Calculated properties

At the vdW-DF3-opt2 level, the (100) surface of gold tin antimonide (AuSnSb2) (Cmmm, no. 65) (11.8 Å film) shows an electronic DOS in a window of about ±0.2 eV centered on the Fermi energy of 0.537 states/eV per atom.
According to BLYP, the (11-20) surface of scandium niobium carbide (ScNbC2) (P63/mmc, no. 194) (4.8 Å film) has an electronic DOS in a window of about ±0.2 eV centered on the Fermi energy of 0.530 states/eV per atom.
According to DFT (LDA), the (110) surface of Mn2IrAl (F-43m) (6.2 Å film) has an electronic DOS in a window of about ±0.2 eV centered on the Fermi energy of 0.977 states/eV per atom, a spin polarisation near the Fermi level of -20.44 % and a maximum spin magnetic moment on a single atom of 3.879 Bohr magnetons.
According to DFT-PBEsol, the (110) surface of Sc4PdIn3 intermetallic (P4/mmm, no. 123) (4.6 Å film) has an electronic DOS in a window of about ±0.2 eV centered on the Fermi energy of 1.145 states/eV per atom.
According to DFT-HSE06, a thin (101)-oriented layer of W2Mo intermetallic (about 12 Å thick ({310} on the underlying cubic axes), with Ta for the outermost W) has an electronic DOS in a window of about ±0.2 eV centered on the Fermi energy of 0.418 states/eV per atom.
At the DFT-HSE06 level, the (10-10) surface of Y3Ni2AuIn3 intermetallic (P-62m, no. 189) (6.5 Å film) (remark: doubtful) shows an electronic DOS in a window of about ±0.2 eV centered on the Fermi energy of 0.597 states/eV per atom.
According to DFT-PBEsol, the (10-11) surface of tantalum carbide (Ta3C2) (R-3c, no. 167) (6.7 Å film) has an electronic DOS in a window of about ±0.2 eV centered on the Fermi energy of 0.603 states/eV per atom.
At the HSE03 level, the (100) surface of ytterbium iron germanide (YbFe4Ge2) (P42/mnm, no. 136) (10.6 Å film) shows an electronic DOS in a window of about ±0.2 eV centered on the Fermi energy of 0.538 states/eV per atom, a spin polarisation near the Fermi level of -29.04 % and a maximum spin magnetic moment on a single atom of 2.915 Bohr magnetons.
At the DFT-HSE06 level, the (100) surface of Ti2NiAl intermetallic (I4/mmm, no. 139) (10.3 Å film) shows an electronic DOS in a window of about ±0.2 eV centered on the Fermi energy of 0.577 states/eV per atom.
At the HISS level, Ca2AgCu2 intermetallic (C2/c, no. 15) shows an electronic DOS in a window of about ±0.2 eV centered on the Fermi energy of 0.336 states/eV per atom.
According to DFT-r2SCAN, the (001) surface of Ti5Mo intermetallic (P-1, no. 2) (13.2 Å film) has an electronic DOS in a window of about ±0.2 eV centered on the Fermi energy of 1.420 states/eV per atom.
At the DFT-HSE06 level, RuPdZnGa intermetallic (F-43m, no. 216) shows an electronic DOS in a window of about ±0.2 eV centered on the Fermi energy of 0.264 states/eV per atom and a Fermi-surface average of vF of 8.289 10⁵ m/s.